Simulation summary

Within LDA, Mn3CoIr2Ge6 (Cmmm) is found to have a net magnetic moment μ of 0.41 μB/atom.
Within PBEsol, the alpha-Pt2Si(1 0 0) surface (5.9 Å thick film) is found to have a work function φ of 5.10 eV. Measurements on Pt2Si (I4/mmm) find a work function of 5.6 eV.
Within PBE, a (111)-oriented film of Ag2O (thickness t ≈ 11 Å) is found to have a calculated band gap Eg of 0.41 eV.
Within PBE+D3(BJ), the neutral N self-interstitial in AlB2N3 (Cmc21) (simulation box of 48 atoms) is found to have a net spin magnetic moment per cell of 1 Bohr magnetons and a largest local spin magnetic moment μ_spin of 0.699 Bohr magnetons.
Within PBE, SrAg2 (Imma) is found to have an average DOS within approximately ±0.4 eV of the Fermi level of 0.388 states/eV per atom.
Within PBEsol, Fe substituting for Si (site 1 of 4) in GeSi2N4 (Pm) (1 in 8) is found to have a net spin magnetic moment per cell of 4 Bohr magnetons and a largest local spin magnetic moment μ_spin of 2.964 Bohr magnetons.
Within BLYP, MgSnBi2 (R3m) is found to have an average DOS within approximately ±0.4 eV of the Fermi level of 0.317 states/eV per atom.
Within PBEsol, the MgO(0 0 1) surface (Fm-3m) (10.5 Å thick film) is found to have a conduction band minimum below the vacuum level of 1.59 eV. Experiment gives MgO (rocksalt, Fm-3m) an electron affinity of 0.85 eV (300 K).